[r²SCAN+U] SrVO(PO4) [C2/c]: net magnetic moment = 0.25 μB/atom
[r2SCAN meta-GGA] Sc4ZnC2Bi [P-6m2]: net magnetic moment = 0.00 μB/atom
[r²SCAN+rVV10] C11H16Cl2CuN4 [P-1]: net magnetic moment = 0.00 μB/atom
[r²SCAN+U] Cr8O21 [P-1]: net magnetic moment = 0.00 μB/atom
[r²SCAN+U] barium uranium niobium oxide BaUNbO6 [P-31c]: net magnetic moment = 0.11 μB/atom
[r2SCAN meta-GGA] vanadium cobalt germanide V2CoGe [P21/m]: net magnetic moment = 0.00 μB/atom
[r2SCAN meta-GGA] MnIn2IO8 [Cmmm]: net magnetic moment = 0.00 μB/atom
[r²SCAN+U] strontium cobalt fluoride SrCoF6 [R-3]: net magnetic moment = 0.12 μB/atom
[r2SCAN meta-GGA] Sc-Nb-Fe compound ScNbFe2 [P4/mmm]: net magnetic moment = 0.00 μB/atom
[r²SCAN+U+rVV10] NiZrBr6 [P-31m]: net magnetic moment = 0.00 μB/atom
[r2SCAN meta-GGA] strontium scandium iridium oxide Sr2ScIrO6 [C2/m]: net magnetic moment = 0.20 μB/atom
[r²SCAN+U] strontium yttrium iron oxide Sr2YFe3O8 [P4/mmm]: net magnetic moment = 0.00 μB/atom